We ran DD-PBE0 on HSE06 geometries on Al on Hf's site next to Sc on Hf's site in HfO2 (Pca21) (charge -1, spin 1/2, about C1 symmetry, nucleus: Hf with 7 O at 2.06 to 2.33 Å, 3.61 Å from the atom with the most spin) (remark: this charge is never the stable one; the electron may be partly the host's own; the isotropic part lacks core polarization) and found that its isotropic component of the ¹⁷⁷Hf hyperfine tensor is -3.45 MHz and its dipolar ¹⁷⁷Hf hyperfine coupling constant T (A∥ = a<sub>iso</sub> + 2T) is 0.29 MHz.